crystal & space group & system & method & mean atomic volume [Å^3/atom] \\
\hline
orthorhombic Sn$_2$Ge$_3$Se$_2$Te$_3$ & Imm2 & +3% uniaxial strain along [001] & hybrid DFT (HSE06) & 28.4 \\